r²SCAN gives tetragonal BaZnPF in P4/nmm an electrons per atom (filled shells, Ba 5p) of 5.9, a band centre from the valence band top (filled shells, Ba 5p) of -12.88 eV, an electrons per atom (filled shells, Zn 3d) of 10, a band centre from the valence band top (filled shells, Zn 3d) of -7.03 eV, an electrons per atom (filled shells, P 3p) of 4.8 and a band centre from the valence band top (filled shells, P 3p) of -2.19 eV.
r²SCAN+rVV10 predicts that rhombohedral CaAgSeI in R-3m has an electrons per atom (filled shells, Ag 4d) of 9.9, a band centre from the valence band top (filled shells, Ag 4d) of -3.36 eV, an electrons per atom (filled shells, Se 4p) of 5.2, a band centre from the valence band top (filled shells, Se 4p) of -2.39 eV, an electrons per atom (filled shells, I 5p) of 5.7 and a band centre from the valence band top (filled shells, I 5p) of -1.82 eV.
r²SCAN gives tetragonal Y2AgGe2 in P4/mbm an electrons per atom (filled shells, Y 4d) of 2.1, a band centre from the Fermi level (filled shells, Y 4d) of -2.22 eV, an electrons per atom (filled shells, Ag 4d) of 9.7, a band centre from the Fermi level (filled shells, Ag 4d) of -4.94 eV, an electrons per atom (filled shells, Ge 4s) of 1.4 and a band centre from the Fermi level (filled shells, Ge 4s) of -8.74 eV.
r²SCAN gives hexagonal Sc3IrPd2Al3 in P-62m an electrons per atom (filled shells, Al 3p) of 2.4 and a band centre from the Fermi level (filled shells, Al 3p) of -3.12 eV.